[DFT-LDA] Zn₂CdSb₂P₄ (No. 111), Cu_Cd, 1 in 4 (remark: doubtful: it includes the strain energy of another functional's geometry): substitution energy E_sub = 0.57 eV
[SCAN] CaPd₂Si₂ (No. 139), As_Si, 1 in 10 (remark: doubtful: it includes the strain energy of another functional's geometry): substitution energy E_sub = -0.12 eV